Q: What does r2SCAN+rVV10 give for a surface O atom (bonded to 4 La; 0.8 Å below the adsorbate-free surface's top heavy atom) beside reacted XeF2 (split into Xe (on La) and 2 × F (on La)) on bare hexagonal La2O3(0001) surface (at a coverage of 0.83/nm²) (remark: other products may be lower)?
A: The shortest bond length O-La is 2.27 Å and the longest bond length O-La is 2.65 Å.